Calculated properties

| crystal | case | theory | remark | energy relative to the polar Pca21 phase [meV per formula unit] |
|---|---|---|---|---|
| non-polar orthorhombic (Pbcn) HfO2 with La on 12.5% of the cation sites and compensating vacancies on 3.12% of the O sites, with the dopants clustered on neighbouring sites | Hf₂₈La₄O₆₂ supercell, cell shape and volume relaxed to zero stress | PBEsol | not checked against measurements; the polar phase is strongly distorted | 71.1 |
| Ca-doped antipolar orthorhombic Pbca Hf₀.₇₅Zr₀.₂₅O₂ with 6.25% Ca on the cation sites and 3.12% charge-compensating O vacancies on the O sites | fully relaxed, single Hf₂₃Zr₇Ca₂O₆₂ SQS | PBEsol | not checked against measurements | -18.9 |
| La,F-codoped t-ZrO₂ (P42/nmc) with 6.25% La on the cation sublattice and 3.12% F on the anion sublattice | fully relaxed, single Zr₃₀La₂O₆₂F₂ SQS | r2SCAN+rVV10 | this method missed its lab check | 17.5 |
| Al-doped monoclinic Hf₀.₂₅Zr₀.₇₅O₂ (P21/c) with Al on 12.5% of cation sites and charge-compensating vacancies on 3.12% of O sites | fully relaxed, single Zr₂₁Hf₇Al₄O₆₂ SQS | LDA | not checked against measurements; a more distorted form of the stress-free polar phase is lower | -47.1 |
| tetragonal (P42/nmc) ZrO2 with Tm on 12.5% of the cation sites and compensating vacancies on 3.12% of the O sites | stress-free, one quasi-random Zr28Tm4O62 cell | r2SCAN | the same calculation in r2SCAN+rVV10 missed its lab check | -32.0 |
| antipolar orthorhombic Pbca HfO₂ with cation fractions of 6.25% strontium and 12.5% niobium | fully relaxed, single Hf₂₆Nb₄Sr₂O₆₄ SQS | PBEsol | not checked against measurements | -13.7 |
| antipolar orthorhombic Pbca HfO₂ with cation fractions of 3.12% barium and 3.12% molybdenum | fully relaxed, single Hf₃₀BaMoO₆₄ SQS | LDA | not checked against measurements | -23.4 |
| antipolar orthorhombic Pbca HfO₂ with cation fractions of 3.12% scandium and 3.12% vanadium | fully relaxed, single Hf₃₀ScVO₆₄ SQS | PBEsol | not checked against measurements | -12.3 |